Simulation summary

formula  space group  case  functional  remark  result
C  No. 227  twin lamella three spacings thick on (111), both interfaces combined, period 49 Å  TASK on r²SCAN geometries  not checked against measurements; a shift away from the gap comes only from the repetition  theoretical BGN -0.008 eV; valence-band offset relative to the perfect crystal (positive when the edge is higher) 0.035 eV; conduction-band-edge shift with respect to the defect-free crystal, ΔE$_{CBM}$ 0.043 eV
methyl-functionalized amorphous SiO$_{2}$ (model of SiOCH) with 2.8 Si-CH$_{3}$/nm² and 1.4 OH/nm²  -  reaction [C5H9N2]* + RuO4 → [C5H9N2]O2RuO2* at a full inhibitor layer of 1,3-dimethylimidazol-2-ylidene (bound by IMe + H* → C5H9N2*; 0.7 per nm²), 1.45 nm² surface unit cell, gas-phase pressure of 10 Pa  transition-state theory on rev-vdW-DF2//r²SCAN+rVV10  not checked against measurements; a product has no bond to the surface, and might desorb; an unconfirmed saddle; one patch of a glass that a learned potential made; the product can fall back, so it assumes a further step that takes 1 s; the slab may have a lower form; with estimated vibrations  base-10 logarithm of the per-site net rate in s⁻¹ at 150 °C, assuming no competing reactions -5.0; base-10 logarithm of the per-site net rate in s⁻¹ at 250 °C, assuming no competing reactions -6.5; base-10 logarithm of the per-site net rate in s⁻¹ at 350 °C, assuming no competing reactions -7.5
AlH(CH$_{2}$CHCH$_{2}$) on Al/Ir-terminated IrAl(110)  -  -  rev-vdW-DF2  -  d(Al–H) in the adsorbate 2.01 Å
Zn on Sn's site in free-standing monolayer 1T-SnS2  -  -  HSE06  such sites, shapes and spins missed their lab check  net spin magnetic moment (q = -2) 0.0 μ_B; nearest-neighbor Zn–S distance in charge state -2 2.58 Å; net Bader charge of Zn in the -2 charge state 1.05 e
breakdown of CH$_{2}$C(O)CHCC already adsorbed on cobalt (0001) into CCCHCO* and CH$_{2}$*  -  -  harmonic transition-state theory on r²SCAN+rVV10//rev-vdW-DF2  the same calculation in rev-vdW-DF2 missed its lab check on barriers  200 °C forward rate constant, log10(k/s⁻¹) 7.1; 300 °C forward rate constant, log10(k/s⁻¹) 8.2; 400 °C forward rate constant, log10(k/s⁻¹) 9.0
fluorine occupying interstitial sites at the (011) twin boundary of MnP-structured NiSi  -  GB solute coverage = 3.01 atoms nm⁻²  LAK + Landauer transport  the same calculation in r2SCAN missed its lab check on pure metals' clean boundaries; may not be converged  Δγ$_{GB}$ (specific resistance change from the clean GB) 1.24 fΩ m²; resistance-area product 3.12 fΩ m²; mean electron reflection probability 63.6 %; G/A (Landauer) 0.2037 ×10¹⁵ S/m²
gas-phase reaction Hf(iBu)(OMe)3 → HfH(OMe)3 + Me2C=CH2  -  -  PBE0-D3(BJ)  not checked against measurements  ΔH(298 K) of reaction 108.6 kJ mol⁻¹; reaction entropy change at 298 K, 1 bar 169 J/(mol K)
W on Mo's site beside O on S's site in free-standing monolayer 2H-MoS2  -  -  HSE06  such sites, shapes and spins missed their lab check  net spin magnetic moment (q = 0) 0.0 μ_B; nearest-neighbor W–O distance in charge state 0 2.02 Å; net Bader charge of W in the 0 charge state 1.68 e; nearest-neighbor O–W distance in charge state 0 2.02 Å; net Bader charge of O in the 0 charge state -1.10 e